β-Ga2O3 [C2/m], P on O's site, charge +2, spin 1/2, on the O site with 3 Ga at a mean 1.91 Å, about C1 symmetry, nucleus: P with 1 O at 1.64 Å and 2 Ga at 2.24 to 2.38 Å, part of the defect and with the most spin by DD-PBE0 on HSE06 geometries (remark: this charge is never the stable one; the isotropic part lacks core polarization) => ³¹P isotropic hyperfine interaction a_iso 175 MHz, dipolar ³¹P hyperfine coupling T (A∥ = A_iso + 2T) 246 MHz
dissociation of H from adsorbed SiH3OC(CH3)(CHC(CH3)(O)), leaving SiH2OC(CH3)(CHC(CH3)(O))* with H* also adsorbed, on the Co/Si-terminated (110) facet of CoSi2 by harmonic transition-state theory on optB88-vdW//rev-vdW-DF2 (remark: the same calculation in rev-vdW-DF2 missed its lab check on barriers; a lower, chelated state may have been missed; it probably has a faster way to split) => base-10 logarithm of the forward reaction rate constant in s⁻¹ at 200 °C 9.1, base-10 logarithm of the forward reaction rate constant in s⁻¹ at 300 °C 9.7, base-10 logarithm of the forward reaction rate constant in s⁻¹ at 400 °C 10.1
Mo native oxide, modeled as a-MoO3 with 4.1 OH/nm², tricarbonyl(2,3-dimethylbutadiene)ruthenium adsorbed, 1.46 nm² slab cell, gas phase at 10 Pa by transition-state theory on r2SCAN+rVV10 (remark: not checked against measurements; an electron probably moves on adsorption; one patch of a glass that a learned potential made) => base-10 logarithm of the equilibrium fractional coverage of the intact adsorbate at 250 °C, without reactions -6.2
SiFN(CH3)2(a) → N(CH3)2(a) + SiF(a) at the Si-terminated Mo3Si(110) surface by RPBE//rev-vdW-DF2 (remark: not checked against measurements) => ΔrE for separately adsorbed species 0.34 eV
elementary step CH2CH* → CH2* + CH* on the Mo/N termination of β-Mo2N(001) by harmonic transition-state theory on optB88-vdW//rev-vdW-DF2 (remark: the same calculation in rev-vdW-DF2 missed its lab check on barriers) => base-10 logarithm of the forward reaction rate constant in s⁻¹ at 200 °C 4.9, base-10 logarithm of the forward reaction rate constant in s⁻¹ at 300 °C 6.3, base-10 logarithm of the forward reaction rate constant in s⁻¹ at 400 °C 7.3, log10 of the site-normalized backward rate constant in s⁻¹ at unit coverages, 300 °C 1.4
non-crystalline InGaZnO4, Ga atom (bonded to 4 O; 3.26 Å from the defect) at an O vacancy holding two H (charge +2; as one H on metal and a hydroxyl; the missing O was bonded to 3 In and 1 Zn; nearest metals In at 1.8 Å, Zn at 2.0 Å, In at 2.4 Å, In at 2.6 Å and Ga at 3.5 Å) by r2SCAN (remark: not checked against measurements; a learned potential made the glass; includes a lasting rearrangement of the glass; without the cell's charged background, about 0.2 eV higher per unit of positive charge; with the core hole its sign may differ) => initial-state gallium 1s core-electron binding energy minus its mean value in the film without defects 0.28 eV, initial-state Ga 1s core-level shift (CLS) from the same atom's binding energy in the pristine structure -0.10 eV
a-SiO2 (4.1 OH/nm²), reaction [C4H10O3P]* + Mo(CO)6 → [C4H10O3P]Mo(CO)5* + CO at a full inhibitor layer of butylphosphonic acid (bound by BuPO3H2 + OH* → PC4H10O3* + H2O; 3.4 per nm²), 1.45 nm² slab cell, gas phase at 10 Pa by transition-state theory on r2SCAN+rVV10 (remark: not checked against measurements; an unconfirmed saddle; one patch of a glass that a learned potential made; the slab has a lower form; with estimated vibrations) => Ea(from adsorbed state, 250 °C) in the Arrhenius rate law 1.34 eV, log10 of the pre-exponential factor for the reaction from the adsorbed state in s⁻¹ at 250 °C 13.0, log10 k_fwd (k_fwd in s⁻¹, adsorbed reactant) at 250 °C 0.1, log10(k_rev/s⁻¹) at 250 °C 10.8, lg of the reactive collision probability at the surface at 250 °C -10.6
Al-doped rutile TiO2 with 2 Al replacing Ti and 1 O vacancy per 16 formula units, most energetically favorable configuration examined, (100) film with -2% biaxial misfit strain, symmetry Cm by DD-PBE0 on r2SCAN+rVV10 geometries (remark: not checked against measurements; the rutile cell can't hold a distortion that may lower it) => calculated energy gap 3.40 eV
AlCl(ads) on (Al,Ni)-terminated NiAl(110) with O preadsorbed at 10.7 nm⁻², 0.94 nm² surface supercell by optB88-vdW//rev-vdW-DF2 (remark: the same calculation in rev-vdW-DF2 missed its lab check on clean surfaces) => adsorption energy (negative values indicate binding) -3.77 eV, coverage-induced change in adsorption energy from the clean surface (positive if weaker) -1.51 eV
fluorinated rutile SnO2 (110) facet with 9.3 × 10¹⁴ F atoms/cm², top Sn atom (originally bonded to 5 O and 1 F) carrying 2 CH3 (the surface has 2 F fewer), surface unit cell of 1.29 nm² by r2SCAN+rVV10 (remark: a state may be metastable; sensitive to the slab's thickness) => Bader charge of the Sn atom 1.95 e, overall QTAIM (Bader) charge of the ligands -0.39 e, displacement of the Sn atom away from the surface 2.31 Å, minimum Sn-surface bond length 2.05 Å, Nb(Sn–surface), remaining 2
aqueous cleavage of the Si-Si bond of SiH(OH)-SiH2 in the ring SiH(OH)(SiH2)3 (a cluster model of amorphous silicon) by HF2⁻, 3 added explicit waters, c(etchant) = 1 mol/L, along the associative path by ωB97M-V/C-PCM//B3LYP-D4 (remark: this method missed its lab check) => Gibbs energy of activation at 25 °C taken as the largest increase from the reactants or any preceding minimum 46.6 kJ mol⁻¹, log10(k_Eyring/s⁻¹) per bond at 25 °C with 1 mol/L etchant 4.6
wurtzite Ga0.75Sc0.25N containing 8.33 at.% yttrium relative to total cations, stress-free, Ga32Sc12Y4N48 SQS supercell, one configuration by r2SCAN+rVV10 (remark: not checked against measurements) => piezoelectrically stiffened longitudinal sound velocity along the c axis 6.96 km s⁻¹
W-substituted InGaZnO4 (R3m, 25% of the Ga sublattice, 3.1×10²¹ cm⁻³), Ga and Zn ordered into separate layers, periodic C1h impurity centers in the neutral charge state, lattice vectors from r2SCAN before doping, SOC off by LAK on r2SCAN geometries (remark: not checked against measurements; another form is close in energy, and other methods may prefer it; its carriers are neither clearly free nor bound) => mean energy of the minority-spin W d level in the conduction band (above the valence band edge) 5.37 eV, bottom of the minority-spin W d level in the conduction band (above the valence band edge) 4.49 eV, top of the minority-spin W d level in the conduction band (above the valence band edge) 6.21 eV, degree of filling of the minority-spin tungsten d impurity level lying in the conduction band 0.0 %, share on W of the minority-spin W d level in the conduction band 58 %
TiN(100) (clean surface), reaction Ru(chd)(CO)3 → Ru(chd)(CO)2* + CO* (Ru(chd)(CO)3 = tricarbonyl(1,3-cyclohexadiene)ruthenium) at a full inhibitor layer of butanethiol (bound by BuSH → C4H9S* + ½ H2; 5.6 per nm²), less one molecule per cell,, 1.78 nm² slab cell, gas phase at 10 Pa by transition-state theory on optB88-vdW//r2SCAN+rVV10 (remark: not checked against measurements; an upper limit; from a constrained structure, not a true saddle; the inhibitors move aside, over an unknown barrier; the reference layer relaxed to a lower form; the true top may be higher; with estimated vibrations) => Ea(from adsorbed state, 250 °C) in the Arrhenius rate law 2.53 eV, log10 k_fwd (k_fwd in s⁻¹, adsorbed reactant) at 250 °C -13.0, lg of the reactive collision probability at the surface at 250 °C -25.3
dissociative electron capture by gaseous Fe(CO)2(NO) to form the Fe(CO)2⁻ anion and neutral NO by B2GP-PLYP-D3(BJ)//ωB97X-D3(BJ) (remark: not checked against measurements; a ground state's spin is unsure) => 0 K thermochemical threshold energy 0.87 eV
WSi2 [I4/mmm], C11b structure, in tension along [110], other stresses relaxed by PBEsol (remark: past the first instability in r2SCAN) => true tensile stress at 27.5% strain 43.0 GPa, true tensile stress at 30% strain 41.8 GPa
gaseous Co(SiCl3)(CO)2, name: dicarbonyl(trichlorosilyl)cobalt by B2GP-PLYP-D3(BJ)//ωB97X-D3(BJ) (remark: a ground state's spin is unsure) => triplet-to-singlet electronic energy change -0.83 eV
SiClI2_ad → SiClI_ad + I_ad on δ-Ni2Si (100) (Ni-terminated, axes b < a < c) by harmonic transition-state theory on r2SCAN+rVV10//rev-vdW-DF2 (remark: the same calculation in rev-vdW-DF2 missed its lab check on barriers; a bond is so stretched that an adsorbate may be little more than its pieces; the path may not begin at the reactant's pose; no saddle was found on the path) => base-10 logarithm of the forward reaction rate constant in s⁻¹ at 200 °C 12.8, base-10 logarithm of the forward reaction rate constant in s⁻¹ at 300 °C 12.9, base-10 logarithm of the forward reaction rate constant in s⁻¹ at 400 °C 13.0
a-Al2O3 (7.2 OH/nm²), tricarbonyl(trimethylenemethane)ruthenium adsorbed on a full inhibitor layer of acetylacetone (enol) (bound by Hacac + OH* → C5H7O2* + H2O; 3.6 per nm²), less one molecule per cell,, 1.11 nm² surface unit cell by r2SCAN+rVV10 (remark: one patch of a glass that a learned potential made; the slab has a lower form) => shortest distance from the molecule's O to the surface's H 2.26 Å, Ru height of the precursor above the pristine layer's top heavy atom 1.2 Å, q_Bader of the adsorbed molecule -0.01 e
pristine Mo(110), MoCl5 adsorbed on a full inhibitor layer of pyridine (bound by pyridine → C5H4N* + ½ H2; 4.6 per nm²), less one molecule per cell,, 1.54 nm² slab cell, gas phase at 10 Pa by transition-state theory on optB88-vdW//r2SCAN+rVV10 (remark: not checked against measurements; the adsorbed precursor is ionized, so this holds only at about one per cell; with estimated vibrations) => base-10 logarithm of the equilibrium fractional coverage of the intact adsorbate at 400 °C, without reactions 0.0
Ru [P63/mmc], Ni on Ru's site at the coherent twin boundary on (10-12) by RPBE on r2SCAN geometries (remark: not checked against measurements; the reference site may not be converged) => segregation energy E_seg at the fault-plane site with the smaller atomic volume, negative if segregation is favourable -0.410 eV
wurtzite GaN, Cl_N, defects of charge +2 at 1×10²⁰ cm⁻³, no scattering by free electrons or holes, mean over crystal directions by HSE06 (partly with r2SCAN force constants) + T-matrix and Boltzmann transport (remark: the same calculation in r2SCAN missed its lab check on dopants that give free carriers; the defect's scattering is probably a little low) => lattice thermal conductivity at 300 K with a boundary scattering length of 20 nm 15.4 W/mK, lattice thermal conductivity at 300 K with a boundary scattering length of 100 nm 32.3 W/mK, lattice thermal conductivity at 300 K with a boundary scattering length of 1000 nm 63.2 W/mK
Al-doped monoclinic ZrO2 (P21/c) with Al on 6.25% of cation sites and charge-compensating vacancies on 1.56% of O sites, εxx = εyy = 0% referred to the polar phase's (001) plane, this phase's own lowest-energy orientation, one SQS realization, Zr30Al2O63 by r2SCAN (remark: not checked against measurements) => shortest pseudocubic lattice parameter 5.054 Å, middle pseudocubic lattice parameter 5.276 Å, longest pseudocubic lattice parameter 5.308 Å
the gas-phase dissociation HfCl(NH2)2 → Hf(NH2)2 + Cl by r2SCAN-D4//ωB97X-D3(BJ) (remark: not checked against measurements; the spin-orbit correction may lower a closed shell slightly too much) => BDE(0 K) 5.71 eV